Simulation summary

When an O atom (bonded to 1 Ga at 1.92 Å, 1 Zn at 1.97 Å and 1 In at 2.07 Å; 6.4 Å into the amorphous InGaZnO4 from the interface) in a stack of a-HfO₂/a-InGaZnO₄ stack is calculated with HSE06 (remark: one small model of the interface), the ground-state IAO charge of O is -0.97 e.
When Cu(Ti) in anatase TiO₂ (I4₁/amd) (charge +1, spin 2, about Cs symmetry, nucleus: O with 2 Ti at 1.89 to 1.96 Å and 1 Cu at 1.95 Å, 1.95 Å from the atom with the most spin, mean of 2 alike) is calculated with PBEsol on HSE06 geometries (remark: a lower, rearranged state exists), the a_iso(¹⁷O) is -17.1 MHz, the A_dip(¹⁷O) (A∥ = A_iso + 2A_dip) is -5.54 MHz, the ¹⁷O quadrupole coupling constant is -3.83 MHz and the net spin within the atom's Voronoi cell is 0.177 electrons.
We ran HISS on the Ge(110)/GeO₂ interface structure (heterointerface 1) (remark: one small model of the interface; the same calculation in HSE06 missed its lab check) and found that its valence band offset, E_VBM(Ge) − E_VBM(a-GeO₂) is 3.65 eV and its conduction band offset, E_C(a-GeO₂) − E_C(Ge) is 1.70 eV.
When a two-Si-backed N dangling-bond trap near the Si₃N₄-on-Si(001) interface (3.3 Å into the amorphous Si3N4 from interface 1, total charge 0, reaction: N• + H2 → N-H + H) is calculated with HSE06 (remark: one path at one site in one model; the bonds that change differ from those named; an end point may not be fully relaxed; not checked against measurements), the reaction energy from isolated reactants to isolated products is 0.02 eV.
We ran optB88-vdW//r2SCAN+rVV10 on the reaction [C4H4S]* + Ru(tmm)(CO)3 → [C4H4S]Ru(tmm)(CO)2* + CO (Ru(tmm)(CO)3 = tricarbonyl(trimethylenemethane)ruthenium) at a full inhibitor layer of thiophene (bound by thiophene → C4H4S*; 2.5 per nm²) on pristine Ru(0001) (1.57 nm² surface unit cell) (remark: not checked against measurements) and found that its E(adsorbed products) − E(separated reactants) is -1.50 eV.
We ran HSE06 on As(Si) in α-quartz SiO₂ (P3₂21) (spin magnetic moments of 0 and 1 μB in charge states +1 and 0, respectively) (remark: one charge is never the lowest (negative U); such values missed their lab check) and found that its FWHM at 0 K of the luminescence from electron capture by a centre of charge +1 is 0.51 eV and its luminescence band width at 0 K for capture of a hole by the defect with charge 0 is 0.71 eV.
We ran rev-vdW-DF2 on the reaction Sc(MeCp)3(g) + 3 Al(C2H5)3(g) → Al3Sc(s) + 3 cyclo[C(CH2)CHCHCHCH](g) + 9 C2H4(g) + 6 H2(g) (remark: this method missed its lab check, putting depositions too far uphill) and found that its electronic energy of reaction is 13.38 eV, its Gibbs free energy of reaction at 200 °C and 1 bar partial pressure of each gas is 2.86 eV, its Gibbs free energy of reaction at 300 °C and 1 bar partial pressure of each gas is 1.04 eV and its Gibbs free energy of reaction at 400 °C and 1 bar partial pressure of each gas is -0.78 eV.
When the etch step (*Ge)3GeCl + MeOH(g) → (*Ge)3Ge(OCH3) + HCl(g) (MeOH replacing Cl) on Cl/Ge(111) at a coverage of one Cl on every top-layer Ge atom (1.25 nm² supercell) is calculated with HSE06-D3(BJ)//r2SCAN+rVV10 with a CCSD(T) cluster correction (remark: r2SCAN+rVV10 missed its lab check on barriers), the activation energy E_a with respect to the adsorbed reactant state is 1.28 eV, the transition-state energy relative to the separated reactants is 1.09 eV, the backward barrier from the surface-bound products is 0.87 eV and the overall energy barrier (largest increase from any state to a subsequent one, including desorption) is 1.28 eV.
We ran r2SCAN+rVV10//rev-vdW-DF2 on the reaction cyclo[C(CH3)(NCH3)N(CH3)SiH]* → cyclo[C(CH3)(NCH3)N(CH3)Si]* + H* on Ir(111) (remark: not checked against measurements; a bond is so stretched that an adsorbate may be little more than its pieces) and found that its ΔE_rxn (species adsorbed separately) is -0.88 eV.
When Coᵢ in Ti₂AlN (P6₃/mmc) is calculated with RPBE on r2SCAN geometries (remark: not checked against measurements), the heat of solution of Co from bulk cobalt is 1.25 eV.
We ran DD-r2SCAN on the (Sc(Ga)–V(Ga)) defect complex in wurtzite GaN (P6₃mc) (spin magnetic moments of 1 and 0 μB in charge states -2 and -3, respectively) (remark: from an extrapolated curve; such barriers missed their lab check, and real ones can be far lower) and found that its classical hole capture barrier at charge -3 from the configuration coordinate diagram is 1.81 eV.
We ran RPBE//rev-vdW-DF2 on the reaction Al(N(CH3)2)3Cl* → Al(N(CH3)2)3* + Cl* on Al-terminated Al3Ta(110) (remark: this method puts whole depositions too far uphill) and found that its ΔE_rxn (species adsorbed separately) is -0.52 eV.
When N₂H₄ on Rh(111) with 6.0 preadsorbed Cl atoms per nm² (1.01 nm² surface supercell) is calculated with rev-vdW-DF2, the d_min(N–Rh), adsorbate N to surface Rh is 2.12 angstrom, the longest N-H bond length in the adsorbate is 1.04 angstrom and the N–N bond length in the adsorbate is 1.46 angstrom.
When an Al atom (bonded to 3 C) of gaseous trimethylaluminium (AlMe3) (molecule in isolation) is calculated with RPBE ΔSCF on r2SCAN+rVV10 geometries (remark: its lab check passed, but lacked some of these elements; its calibration, in a metal, may not carry over), the Al 2p3/2 CEBE (vs. vacuum, calibrated to one measured line) is 79.28 eV.
When an O atom (bonded to 1 In, 2 Ga and 1 Zn; 2.87 Å from the defect) at interstitial H (charge +1; as a hydroxyl; nearest metals In at 2.3 Å, In at 2.6 Å, In at 2.7 Å, In at 2.7 Å and Ga at 3.0 Å) in amorphous oxide with a metal composition of In:Ga:Zn = 2:2:1 is calculated with LAK on r2SCAN geometries (remark: such values missed their lab check; a learned potential made the glass; includes a lasting rearrangement of the glass), the NQCC C_Q for ¹⁷O is 2.22 MHz.
When a freestanding (111) thin film (t = 0.71 nm) of Ag (Fm-3m) (3 ML thick) is calculated with RPBE on rescaled r2SCAN geometries (remark: this method missed its lab check on elements' work functions), the work function Φ is 4.31 eV.
When gaseous OsF5⁺ (triplet, cation of: osmium pentafluoride) is calculated with ωB97X-D3(BJ), the energy of zero-point vibrations is 0.346 eV, the lowest harmonic vibrational frequency is 170 1/cm and the largest harmonic wavenumber is 834 1/cm.
We ran optB88-vdW//rev-vdW-DF2 on the reaction N(CH3)2* + HI* → HN(CH3)2* + I* on Mo(110) (remark: the same calculation in rev-vdW-DF2 missed its lab check; probably too high; no saddle, as the path falls straight to the products) and found that its barrier along the proposed path, relative to the separately adsorbed reactants is 0.63 eV.
We ran scalar-relativistic LDA on a free pair of neutral palladium and platinum atoms (collision treated classically, repulsive wall only, lowest state found, as a function of relative translational energy) (remark: not checked against measurements) and found that its momentum-transfer cross section at 100 eV is 5.18 Å², its momentum-transfer cross section at 300 eV is 3.45 Å², its momentum-transfer cross section at 1000 eV is 2.04 Å² and its momentum-transfer cross section at 3000 eV is 1.16 Å².
When an adlayer of hfac on Cu(111) (1.41 nm² cell, hfac: hexafluoroacetylacetonate) is calculated with r2SCAN+rVV10//rev-vdW-DF2 (remark: not checked against measurements), the mean formation energy per adsorbate at 0.7 per nm², referenced to H₂O(g), CH₄(g), HF(g) and H₂(g) is 9.69 eV, the mean formation energy per adsorbate at 2.1 per nm², referenced to H₂O(g), CH₄(g), HF(g) and H₂(g) is 9.51 eV, the mean formation energy per adsorbate at 2.8 per nm², referenced to H₂O(g), CH₄(g), HF(g) and H₂(g) is 9.56 eV and the mean formation energy per adsorbate at 3.5 per nm², referenced to H₂O(g), CH₄(g), HF(g) and H₂(g) is 9.93 eV.
When V(Si) in ZrSi₂ (Cmcm) is calculated with r2SCAN (remark: not checked against measurements), the migration volume along b is 4.7 Å3, the ν_0 (Vineyard), b-axis hop is 8.4 THz and the modulus of the imaginary phonon frequency at the saddle-point configuration, jump along [010] is 4.6 THz.
We ran DD-r2SCAN on Ag(Hf) in monoclinic HfO₂ (spin magnetic moments of 0 and 1 μB in charge states -1 and -2, respectively) and found that its generalized coordinate change ΔQ, charge states -1/-2 is 3.39 amu^½ Å and its peak atomic displacement for the -1/-2 charge-state pair is 0.26 angstrom.
We ran scalar-relativistic r2SCAN on a free pair of neutral zirconium and ruthenium atoms (most stable electronic state found within the spin-unrestricted approach) and found that its net unpaired electron count at an internuclear distance of 0.3 Å is 2, its net unpaired electron count at an internuclear distance of 0.35 Å is 0.00, its net unpaired electron count at an internuclear distance of 0.45 Å is 2, its net unpaired electron count at an internuclear distance of 0.5 Å is 2, its net unpaired electron count at an internuclear distance of 0.6 Å is 2 and its net unpaired electron count at an internuclear distance of 0.7 Å is 2.
When H atom loss from gaseous SeH(SiH₃) to form Se(SiH₃) is calculated with B2GP-PLYP-D3(BJ)//ωB97X-D3(BJ) (remark: not checked against measurements), the bond dissociation energy (BDE) at 0 K is 3.17 eV.